DFT results

crystal & symmetry & theory & lattice constant a [Å] & density [g/cm³] & mean distance to the nearest neighbour [Å] & mean distance from Ti to its 6 nearest neighbours [Å] & experiment \\
\hline
spinel CuTi2S4 & Fd-3m & DFT (PBEsol) & 9.874 & 3.968 & 2.272 & 2.428 & a = 9.99 Å (spinel) \\